First-principles data

1. CaNiIn2 [Cmcm]: r2SCAN compression modulus 64 GPa
2. TlBiTe2 [R-3m]: r2SCAN+rVV10 compression modulus 35 GPa
3. Au7Pd5 [No. 12]: r2SCAN+rVV10 compression modulus 179 GPa
4. PN5S3F2 [No. 160]: r2SCAN+rVV10 compression modulus 12 GPa
5. scheelite-type sodium cerium molybdate [No. 82]: r2SCAN+U compression modulus 72 GPa
6. ReSn7Ag32Se32 [No. 8]: r2SCAN+rVV10 compression modulus 42 GPa
7. NiMg4 [No. 87]: r2SCAN compression modulus 51 GPa
8. MnGa7Al24N32 [Cm]: r2SCAN compression modulus 206 GPa
9. YVO4 [Cmcm]: r2SCAN compression modulus 72 GPa; vs experiment: YVO4 (I41/amd): bulk modulus = 138 GPa
10. Zn5Ni6Ti [No. 10]: r2SCAN compression modulus 171 GPa
11. Hf5Pt [P4/mmm]: r2SCAN+rVV10 compression modulus 125 GPa
12. RhHfGe [No. 189]: r2SCAN compression modulus 192 GPa
13. Al2Se2S [No. 44]: r2SCAN compression modulus 32 GPa
14. Cu2Ni5V [No. 139]: r2SCAN compression modulus 213 GPa
15. Zr3Rh [I-42m]: r2SCAN compression modulus 116 GPa
16. Ru2CaGeN [No. 63]: r2SCAN compression modulus 158 GPa
17. Ba8Zn7PdC8O24F16 [No. 174]: r2SCAN compression modulus 70 GPa
18. CuLaBaS3 [No. 62]: r2SCAN+rVV10 compression modulus 69 GPa
19. beta'-Mo9O26: r2SCAN+U compression modulus 99 GPa
20. NiAl31Bi16P16 [C2]: r2SCAN+rVV10 compression modulus 66 GPa
21. Ta4BTe8 [No. 55]: r2SCAN+rVV10 compression modulus 29 GPa
22. Sc4AsTe3 [No. 65]: PBEsol compression modulus 73 GPa
23. Bi3In3La2 [No. 47]: r2SCAN+rVV10 compression modulus 55 GPa
24. Pd2YP2 [No. 139]: LDA compression modulus 160 GPa